Within DFT (r2SCAN), a defect pair of an Al-on-Ga substitution and a F interstitial (Al_{Ga}–F_{i}) in wurtzite GaN (space group P63mc) (charge -1, atom: Al with 1 F at 1.81 Å and 4 N at 1.95 to 1.97 Å, part of the defect) is found to have a ground-state Bader charge of Al of 2.44 e. A surface Al atom (bonded to 5 O and F; 3.2 Å below the surface's top heavy atom; one of 10 alike) of fluorinated α-Al2O3(1-102), with 8.2 terminal F and 8.2 bridging F per nm² was studied in r2SCAN on r2SCAN+rVV10 geometries (remark: the surface is metastable, as it has a lower form), where its Bader charge on Al in the ground state equals 2.52 e and its atoms-in-molecules (AIM) charge on Al with the core vacancy present and its charge counted equals 2.98 e. Within r2SCAN on r2SCAN+rVV10 geometries, a surface Al atom (bonded to 6 Ru and 3 Al, and to S of the adsorbate; level with the adsorbate-free surface's top heavy atom) beside adsorbed atomic S on clean RuAl(110) surface (at a coverage of 1.00/nm²) is found to have a Bader charge on Al in the ground state of 1.90 e and an atoms-in-molecules (AIM) charge on Al with the core vacancy present and its charge counted of 0.61 e. Vacancy-mediated Al diffusion in hexagonal NTa (space group P-6m2) (occupying the Ta lattice site, associated with a missing Ta atom) was studied in DFT (r2SCAN) (remark: a structure wasn't relaxed in its final electronic state), where its Bader charge of Al in the lowest-energy configuration equals 2.37 e, its m_Al, lowest-energy state equals 0.01 μ_B, its relaxation volume Ω_rel of the lowest-energy state equals -2.9 Å3 and its d_min(Al-N) in the lowest-energy configuration equals 1.85 Å. An Al atom (in C4H10AlO; bonded to O and C, and to O and Ir of the surface) of reacted AlMe2(OiPr) (split into C4H10AlO (on Ir and O) and CH3 (on O)) on Ir(111), with a quarter layer of O in fcc hollows (2×2) (coverage 0.98 per nm²) was studied in r2SCAN on r2SCAN+rVV10 geometries (remark: other products may be lower), where its Bader charge on Al in the ground state equals 2.32 e, its atoms-in-molecules (AIM) charge on Al with the core vacancy present and its charge counted equals 2.19 e and its screening electrons gained by the adsorbate with the core hole (Bader count, which overstates charge transfer) equals 0.96. Within DFT (r2SCAN), an added Al atom (bonded to 5 O at 1.83 to 1.96 Å; 3.1 Å into the orthorhombic Hf0.5Zr0.5O2 from the electrode's outer plane that the polarization points towards) at Al on Hf's site (3.1 Å into the orthorhombic Hf0.5Zr0.5O2 from the electrode's outer plane that the polarization points towards) in a stack of orthorhombic Hf0.5Zr0.5O2 between TiN(111) electrodes with 5.6 more O per nm² (remark: one small model of the interface; the oxide has a head-to-head domain wall) is found to have a Bader charge on Al in the ground state of 2.58 e. Within DFT (r2SCAN), substitutional Al on the Zn site at the (10-10) IDB* in hexagonal OZn (space group P63mc) (defect charge of +1) is found to have a QTAIM charge of Al in the site adjacent to the fault plane of 2.56 e, a nearest-neighbor distance of Al on the site nearest the fault plane of 1.785 Å, a Bader charge of Al far from the fault of 2.56 e and a nearest-neighbor distance of Al far from the fault of 1.791 Å. Within r2SCAN on r2SCAN+rVV10 geometries, a surface Al atom (bonded to 3 N and F; 1.8 Å below the adsorbate-free surface's top heavy atom; Al-N 1.86 to 1.92 Å, Al-F 1.92 Å; one of 2 alike) beside reacted HCl (split into Cl (on Al) and H (on F)) on AlN (0001) face with adsorbed fluorine (F/top-layer Al atomic ratio = 0.75) (at a coverage of 1.00/nm²) (remark: the slab has an unscreened polarization field; other products may be lower) is found to have a Bader charge on Al in the ground state of 2.42 e, an atoms-in-molecules (AIM) charge on Al with the core vacancy present and its charge counted of 2.68 e and a spread of the Al 2p3/2 initial-state shifts across like atoms (highest minus lowest) of 0.14 eV. A N-on-O substitution (N_{O}) in rhombohedral AlLaO3 (charge +3, atom: Al with 4 O at 1.72 to 1.96 Å and 1 N at 1.83 Å, 1.8 Å from the defect) was studied in DFT (r2SCAN), where its ground-state Bader charge of Al equals 2.47 e and its defect-induced change in the Bader charge on aluminum equals -0.05 e. Within DFT (r2SCAN), cubic AlAs (space group F-43m) is found to have a Bader charge of Al (on the site beside 4 As) of 2.02 e and a Bader charge of As (on the site beside 4 Al) of -2.02 e. one Al atom on a free-standing h-BN monolayer with a four-atom vacancy (one N atom plus its three nearest neighbors removed) (at the site where it adsorbs) was studied in r2SCAN+rVV10, where its Bader charge of Al equals 2.39 e, its m_Hirshfeld(Al) equals 0.00 μ_B, its spin moment of the whole cell (N↑ − N↓) equals 1 μ_B, its closest Al–N distance equals 1.75 Å and its closest Al–B distance equals 2.24 Å. Within DFT (r2SCAN), an Al atom (bonded to 4 O at 1.75 to 1.92 Å; 2.8 Å from the defect's centre; 3.3 Å into the amorphous Al2O3 from the electrode's outer plane) at an O vacancy (1.9 Å into the amorphous Al2O3 from the electrode's outer plane) in a stack of amorphous Al2O3 sandwiched between TiN(001) electrodes with 5.2 additional O atoms/nm² (remark: one small model of the interface; the stack has a lower, rebuilt form) is found to have a Bader charge on Al in the ground state of 2.57 e and an increase in electron population on the core-hole atom from states within about 1 eV of the Fermi energy of 0.00. An Al atom (bonded to O and 2 C, and to O of the surface) of intact adsorbed AlMe2(OiPr) on hydroxylated α-quartz SiO2(0001) (9.7 geminal OH/nm²) (at a coverage of 0.70/nm²) was studied in r2SCAN on r2SCAN+rVV10 geometries, where its Bader charge on Al in the ground state equals 2.36 e, its atoms-in-molecules (AIM) charge on Al with the core vacancy present and its charge counted equals 2.57 e and its screening electrons gained by the adsorbate with the core hole (Bader count, which overstates charge transfer) equals 0.13. Vacancy-mediated Al diffusion in hexagonal NNb (space group P-6m2) (occupying the N lattice site, associated with a missing N atom) was studied in DFT (r2SCAN), where its Bader charge of Al in the lowest-energy configuration equals 1.32 e, its m_Al, lowest-energy state equals 0.0 μ_B, its relaxation volume Ω_rel of the lowest-energy state equals 12.9 Å3, its d_min(Al-Nb) in the lowest-energy configuration equals 2.35 Å and its d_min(Al-N) in the lowest-energy configuration equals 2.93 Å. Within DFT (r2SCAN), cleavage through a sheet of Al on Si sites in the (111) plane of Si (space group Fd-3m) (1.95 Al per nm² or 1 per 4 primitive cells of the plane, neutral cell, cut between atomic planes 2.36 Å apart, with Al on the relaxed surface after cleaving) is found to have a Bader charge on Al of 1.76 e, a nearest Al–Si separation of 2.383 Å, a height of aluminum relative to the outermost substrate atom of -0.58 Å and a magnetic moment on the Al atom of 0.02 μ_B.